compound, symmetry, functional, formation energy from the elements [eV atom⁻¹]
TiMo2Si2C5, R3m, optPBE-vdW, 0.0
Ti3TaC2As2, P3m1, DFT-r2SCAN, -1.0